| crystal | space group | case | method | remark | result |
|---|---|---|---|---|---|
| a-SiO2 with an OH site density of 4.1 sites/nm² | - | reaction Mo(CO)6 → Mo(CO)5* + CO at a full inhibitor layer of benzotriazole (bound by benzotriazole + OH* → C6H4N3* + H2O; 2.1 per nm²), 10 Pa gas pressure, 1.45 nm² cell | transition-state theory on ωB97M-V//r2SCAN+rVV10 | not checked against measurements; one patch of a glass that a learned potential made; the slab has a lower form; with estimated vibrations | log10 of the net rate per site in s⁻¹, ignoring competing reactions (150 °C) -7.9; log10 of the net rate per site in s⁻¹, ignoring competing reactions (250 °C) -6.5; log10 of the net rate per site in s⁻¹, ignoring competing reactions (350 °C) -5.5 |
| amorphous InGaZnO4 surface bearing 6.9 OH groups per nm² | - | reaction O-Ti(NMe2)3* + H2O → O-Ti(NMe2)2(OH)* + HNMe2 (co-reactant's ligand exchange; following O-H* + Ti(NMe2)4 → O-Ti(NMe2)3* + HNMe2; the grafted Ti is bonded to two O of the surface), periodic surface cell, 1.16 nm² | HSE06-D3(BJ)//r2SCAN+rVV10 | r2SCAN+rVV10 missed its lab check on barriers; a higher saddle may lie on the way; one patch of a glass that a learned potential made | activation barrier (from the adsorbed state) 0.83 eV; transition-state energy (relative to the separated reactants) -0.14 eV; reverse barrier (from an intermediate) 0.66 eV; overall barrier (largest rise from any state to a later one, desorption included) 1.01 eV |
| HfO2 (T phase, P42/nmc symmetry) | - | lattice-matched to the polar phase's (101) plane under +2% biaxial strain, in its own preferred orientation by energy | DFT (PBEsol) | not checked against measurements; the tetragonal cell is distorted, and is tetragonal only on average | shortest edge of the pseudocubic cell 5.039 Å; middle edge of the pseudocubic cell 5.118 Å; longest edge of the pseudocubic cell 5.171 Å |
| atomic O adsorbed on Rh(111) precovered with 7.6 O per nm² | - | 1.57 nm² cell | optB88-vdW//rev-vdW-DF2 | the same calculation in rev-vdW-DF2 missed its lab check on clean surfaces; the search may have missed a lower arrangement of the layer; the clean surface's cell may differ in width | change in adsorption energy from the clean surface (positive if weaker) 0.86 eV |
| otherwise hydrogen-terminated Si(001) 2x1 surface | - | reaction GeCl4(g) → GeCl3* + Cl* (dissociative adsorption; GeCl3 goes to the Ge atom and Cl to the Si atom) at the two atoms of one dimer (bare Si and bare Ge), periodic surface cell, 2.36 nm² | transition-state theory on rev-vdW-DF2//r2SCAN+rVV10 | r2SCAN+rVV10 missed its lab check on barriers | log10 of the rate constant of crossing the barrier in s⁻¹ (from the adsorbed state, 800 °C) 12.0; log10 of the rate constant of crossing the barrier in s⁻¹ (from the adsorbed state, 1000 °C) 12.0 |
| reaction Mo(CH3C(O)CC(CH3)O)(acac)2* → Mo(acac)2* + CH3C(O)CC(CH3)O* on Mo(110) | - | acac: acetylacetonate | harmonic transition-state theory on RPBE//rev-vdW-DF2 | - | log10 of the forward rate constant in s⁻¹ (200 °C) 4.7; log10 of the forward rate constant in s⁻¹ (300 °C) 6.2; log10 of the forward rate constant in s⁻¹ (400 °C) 7.3; log10 of the backward rate constant in s⁻¹ (300 °C, per site at unit coverages) -4.4 |
| Ru | No. 194 | F bound to a monovacancy, vacancies in thermal equilibrium, HF and H2 partial pressures of 1 bar each, neglecting compound formation | RPBE on rescaled r2SCAN geometries | not checked against measurements | log10 of the solubility in F atoms per host atom (100 °C) -67.7; log10 of the solubility in F atoms per host atom (400 °C) -39.3; log10 of the solubility in F atoms per host atom (800 °C) -26.1 |
| wurtzite CdS | P63mc | Fe on Cd's site, with the pure elements as reservoirs | r2SCAN+rVV10 with HSE06 band edges | not checked against measurements | formation energy with Fermi level in mid gap 0.77 eV; most stable charge with Fermi level in mid gap 1 e |
| clean Si(100)-p(2×2) with buckled dimers | - | C atom (bonded to O and W, and to Si of the surface) of intact adsorbed W(CO)6, θ = 0.85 nm⁻² | r2SCAN on r2SCAN+rVV10 geometries | at best metastable, as a reacted form is lower | Bader charge of C (ground state) -0.13 e |
| the reaction TiF4(g) + 3 SiH3CH3(g) → TiSi2(s) + SiF4(g) + 3 H2(g) + 3 CH4(g) | - | - | CCSD(T) with measured sublimation enthalpies and rev-vdW-DF2's formation energy of the solid | - | reaction enthalpy at 298 K -3.26 eV |
| β-Si3N4 | - | Ta in an interstitial position (Ta_i), charge 0, spin 1/2, about S6 symmetry, nucleus: Si with 4 N at 1.73 to 1.74 Å, 5.76 Å from the atom with the most spin, mean of 6 alike | HSE06 hybrid DFT | - | net spin on the atom (in its Voronoi cell) 0.000 electrons |
| isolated neutral Br–Cd atom pair | - | lowest-energy electronic solution found, classical scattering integral over the repulsive part of the pair potential, energy as E_CM | scalar-relativistic CCSD(T) | not checked against measurements | momentum-transfer cross section (at 100 eV) 4.73 Å²; momentum-transfer cross section (at 300 eV) 3.03 Å²; momentum-transfer cross section (at 1000 eV) 1.71 Å²; momentum-transfer cross section (at 3000 eV) 0.889 Å² |
| Ge–Si bond oxidation in GeH3-SiH3 (SiGe model cluster) by aqueous HO2⁻ | - | multistep oxidation in 1 M etchant with 3 extra explicit solvent waters | LC-ωPBE-D3(BJ)/SMD//B3LYP-D4 | this method missed its lab check | Gibbs energy of the reactant complex relative to the separated reactants (25 °C) 31.3 kJ/mol; Gibbs energy of the first transition state relative to the separated reactants (Si-O forms, 25 °C) 34.9 kJ/mol; Gibbs energy of the intermediate relative to the separated reactants (with the bond whole, 25 °C) 27.7 kJ/mol; Gibbs energy of the second transition state relative to the separated reactants (Ge-O forms, Ge-Si breaks, O-O breaks and H transfer, 25 °C) 69.6 kJ/mol; Gibbs energy of the product complex relative to the separated reactants (25 °C) -416.6 kJ/mol |
| gas-phase reaction In(NMe2)3 → In(NMe2)2 + NMe2 | - | - | ωB97M(2)//PBE0-D3(BJ) | not checked against measurements | bond dissociation enthalpy at 298 K 237.4 kJ/mol |
| α-Al2O3 | - | W in an interstitial position (W_i), charge +1, spin 1/2, about Ci symmetry, nucleus: Al with 6 O at 1.83 to 1.98 Å, 3.68 Å from the atom with the most spin, mean of 2 alike | DD-PBE0 on HSE06 geometries | the sign means little, as η is near 1 | quadrupole coupling eQVzz/h of ²⁷Al -3.03 MHz |
| an adlayer of CN on Al-terminated RuAl(100) | - | 1.07 nm² cell | rev-vdW-DF2 | not checked against measurements; the surface itself rearranges | mean formation energy per adsorbate (9.3 per nm², against CH4(g), NH3(g) and H2(g)) 2.39 eV |
| isolated neutral Li–Br atom pair | - | energetically lowest electronic state obtained | scalar-relativistic r2SCAN | - | highest occupied orbital energy (0.8 Å apart) -4.44 eV; highest occupied orbital energy (0.9 Å apart) -4.32 eV; highest occupied orbital energy (1 Å apart) -4.19 eV; highest occupied orbital energy (1.1 Å apart) -4.40 eV; highest occupied orbital energy (1.2 Å apart) -4.98 eV; highest occupied orbital energy (1.3 Å apart) -5.58 eV |
| aqueous cleavage of the P-O bond of PO(OH)2-OSi(OH)3 (a cluster model of phosphosilicate glass) by F⁻ | - | extra explicit waters: 3, etchant: 1 M, mechanism: associative | PBE0-D3(BJ)/SMD//B3LYP-D4 | this method missed its lab check | Gibbs energy of the reactant complex relative to the separated reactants (25 °C) -41.7 kJ/mol; Gibbs energy of the first transition state relative to the separated reactants (P-F forms and H transfer, 25 °C) 72.7 kJ/mol; Gibbs energy of the intermediate relative to the separated reactants (adduct, 25 °C) 58.8 kJ/mol; Gibbs energy of the second transition state relative to the separated reactants (P-O breaks and H transfer, 25 °C) 76.0 kJ/mol; Gibbs energy of the product complex relative to the separated reactants (25 °C) -41.0 kJ/mol |
| CaPt2 | No. 194 | geometry optimized at the r²SCAN level | LAK | - | mean Fermi velocity 4.22 ×10⁵ m/s |
| AlP | No. 216 | intrinsic stacking fault (ISF) on (111) | LDA on r2SCAN geometries | - | fault energy 13.4 mJ/m² |
| (311) twin boundary of MnP-structured NiSi | - | - | DFT (PBEsol) | not checked against measurements | grain boundary energy 1.056 J/m² |
| isolated neutral S–Cl atom pair | - | lowest-energy electronic solution found, classical scattering integral over the repulsive part of the pair potential, energy as E_CM | scalar-relativistic CCSD(T) | not checked against measurements | momentum-transfer cross section (at 100 eV) 3.26 Å²; momentum-transfer cross section (at 300 eV) 1.85 Å²; momentum-transfer cross section (at 1000 eV) 0.800 Å²; momentum-transfer cross section (at 3000 eV) 0.342 Å² |
| otherwise H-passivated Ge(001)-(2×1) surface with the first atom dimerized with a single As atom | - | reaction Cl* + H* → HCl(g) (recombinative desorption) at neighbouring atoms of two dimers in one row (Ge-Cl and Ge-H), no As–H bond, A = 2.56 nm² | rev-vdW-DF2//r2SCAN+rVV10 | r2SCAN+rVV10 missed its lab check on barriers; no saddle was found | activation barrier 1.85 eV |
| third transition state in the aqueous cleavage of the Sn-O bond of Sn(OH)3-OIn(OH)2(H2O) (a cluster model of an oxide of In, Ga, Zn or Sn, such as IGZO or ITO) by HF2⁻ | - | 3 further explicit waters, etchant at 1 mol/L, a path on which the metal first binds the new group; at this point: Sn-O breaks | ωB97M-V/SMD//B3LYP-D4 | - | Sn-O Wiberg bond order (bond to the leaving group) 0.06; intrinsic atomic orbital charge on the central Sn 2.00 e; intrinsic atomic orbital charge on the leaving O -0.94 e |
| amorphous In-Zn oxide (In:Zn = 2:1) | - | Zn atom (bonded to 4 O; 3.23 Å from the defect) at an O vacancy (charge +2; the missing O was bonded to 3 In and 1 Zn; nearest metals In at 2.1 Å, In at 2.2 Å, Zn at 2.3 Å, In at 2.7 Å and Zn at 3.2 Å) | r2SCAN meta-GGA | not checked against measurements; a learned potential made the glass; includes a lasting rearrangement of the glass; without the cell's charged background, about 0.2 eV higher per unit of positive charge; with the core hole its sign may differ | initial-state Zn 1s binding-energy shift (relative to its element's mean in the defect-free film) 0.38 eV; initial-state Zn 1s binding-energy shift (relative to the same atom without the defect) 0.46 eV |
| 3C-SiC | - | O in an interstitial position (O_i), charge state q = 0 | r2SCAN meta-GGA | - | distance from O to C (the nearest C) 1.41 Å; distance from O to Si (the nearest Si) 1.59 Å; distance from O to Si (the 2nd nearest Si) 2.04 Å; distance from O to C (the 2nd to 3rd nearest C) 2.49 Å |
| gaseous SiH3(NCO) | - | name: (isocyanato)silane | ωB97M-V without VV10//ωB97X-D3(BJ) | - | dipole moment 2.14 D |
| reaction Ir(C2H4)2(Cp)* → Ir(cyclo[CCHCHCHCH])(C2H4)2* + H* on Al/Ir-terminated IrAl(110) | - | - | rev-vdW-DF2 | this method puts whole depositions too far uphill | reaction energy (each species adsorbed separately) -2.01 eV |
| Cu | No. 225 | substitutional Ag on the Cu site at the 1/2⟨110⟩ 60° dislocation, slip vector 1/2⟨110⟩ on (111), line sense along ⟨110⟩, one defect per 7.6 Å of dislocation length | RPBE on PBEsol geometries | the same calculation in r2SCAN missed its lab check | binding energy to the dislocation (positive if they attract) 0.24 eV |
| Y in place of Zr paired with a vacancy of O at the 180° domain wall on (100) in polar orthorhombic (Pca21) ZrO2 | - | with the tetragonal pattern reversed and the polar layers in register, charge +1, defect at (0, 0, 0) and (-0.25, -0.25, 0.25) of the non-polar parent's cell, 3-fold O site, one defect per 51 Å² of wall | r2SCAN+rVV10 | not checked against measurements; the wall slides freely from some places; the wall is held partway through a step, so it depends on the defects' spacing; uncorrected for its images' field, which can attract the wall | binding energy to the wall (positive if they attract) 1.044 eV |
| bare W(110) slab | - | inhibitor layer of iodoethane (bound by EtI → C2H4* + I* + ½ H2), surface cell area 1.48 nm², 0.7 molecules nm⁻² | r2SCAN+rVV10 | the first product reacted further | mean length of the C-W bonds to the surface 2.37 Å; mean Bader charge of a molecule's largest adsorbed fragment -0.89 e; change in the cell's dipole moment from the uninhibited surface (positive if its positive end points outward) 0.46 e Å |
| Si–Si bond scission by OH⁻ in water for the silicon model cluster Si(SiH3)2(OH)–SiH3 | - | 1 further explicit water, etchant at 1 mol/L, associative path | r2SCAN-D4/SMD//B3LYP-D4 | this method missed its lab check; the change with temperature is unreliable; with so few waters the separated reactants lie too high, so the etchant seems too reactive | log10 of the Eyring rate per bond in s⁻¹ (80 °C, 1 mol/L of etchant) 3.4 |